Formula & Symmetry & Theory & Formation energy [eV per atom] \\
\hline
LaNi₂Ir₃ intermetallic & Cm, monoclinic & r2SCAN & -0.11 \\
Hf₂TiAl intermetallic & I4/mmm, tetragonal & r2SCAN & -0.22 \\